Computed values

At the HSE06 level, CaFeTi(PO4)3 (space group R3c) shows a highest Fe on-site moment magnitude within atom-centered spheres of 4.06 Bohr magnetons. At the r2SCAN level, Eu3Si2S8 (space group R-3c) shows a computed energy gap of 0.0 eV.